Simulation summary

Task: estimate the CHGNet 0.3.0 (machine-learned potential) result for trigonal Nb2C [#164].
Answer: volume per atom 14.4 Å3/atom

Q: What does PBEsol give for monoclinic SnGe2Si3N8 [#5] (under biaxial strain of -2% in the (001) plane) (remark: doubtful)?
A: The directionally averaged hole effective mass (harmonic mean) is 1.264 m_0.

Task: estimate the LDA result for InAgO [Cmme].
Answer: electronic DOS in a window of about ±0.4 eV centered on the Fermi energy 0.124 states/eV per atom

Q: What does vdW-DF-cx give for GaAlNAs [R3m] (remark: doubtful)?
A: The Fermi velocity averaged over the Fermi surface is 8.535 10⁵ m/s.